crystal; case; method; remark; result
amorphous HfO2 with 6.7 F per nm²; "reaction Ru(tmm)(CO)3 → Ru(tmm)(CO)2* + CO (Ru(tmm)(CO)3 = tricarbonyl(trimethylenemethane)ruthenium) at a full inhibitor layer of aniline (bound by aniline → aniline*; 3.3 per nm²), less one molecule per cell,, 1.19 nm² cell"; HSE06-D3(BJ)//r²SCAN+rVV10; "not checked against measurements; one patch of a glass that a learned potential made; the slab has a lower form"; "energy of the transition state with respect to the separated reactants 1.16 eV; barrier height measured from the adsorbed state 1.95 eV; change in transition-state energy due to the inhibitor (inhibited − uninhibited, most favorable site on each) 0.38 eV; energy change of reaction from isolated reactants to adsorbed products 0.77 eV; ΔE, separated reactants → separated products 1.11 eV"
pristine W(110); "reaction [C4H9S]* + Ru(EtCp)2 → EtCp* + [C4H9S]Ru(EtCp) (Ru(EtCp)2 = bis(ethylcyclopentadienyl)ruthenium) at a full inhibitor layer of butanethiol (bound by BuSH → C4H9S* + ½ H2; 6.1 per nm²), 1.48 nm² cell"; optB88-vdW//r²SCAN+rVV10; "not checked against measurements; an inhibitor lifts off the surface, over an unknown barrier; from a constrained structure, not a true saddle; its electronic state is in doubt"; "energy of the transition state with respect to the separated reactants 7.59 eV; barrier height measured from the adsorbed state 8.20 eV"
pristine Ru(101̄0); "reaction [C6H5N]H* + Hf(NMe2)4 → [C6H5N]Hf(NMe2)3* + HNMe2 (Hf(NMe2)4 = tetrakis(dimethylamido)hafnium) at a full inhibitor layer of aniline (bound by aniline → C6H6N* + ½ H2; 3.3 per nm²), 0.92 nm² cell"; optB88-vdW//r²SCAN+rVV10; "not checked against measurements; its electronic state is in doubt; r2SCAN+rVV10's magnetism here may be an artefact"; "energy of the transition state with respect to the separated reactants 0.27 eV; energy change of reaction from isolated reactants to adsorbed products -0.34 eV; ΔE, separated reactants → separated products -0.49 eV"
bare TiN(100); "reaction Ru(EtCp)2 → C14H17Ru* + H* (by C-H scission, on the surface's metal atoms; Ru(EtCp)2 = bis(ethylcyclopentadienyl)ruthenium) at a full inhibitor layer of octylphosphonic acid (bound by OctPO3H2 → PC8H18O3* + ½ H2; 5.0 per nm²), 1.78 nm² cell"; r²SCAN+rVV10; "not checked against measurements; from a constrained structure, not a true saddle"; "energy of the transition state with respect to the separated reactants 2.77 eV; change in transition-state energy due to the inhibitor (inhibited − uninhibited, most favorable site on each) 2.45 eV"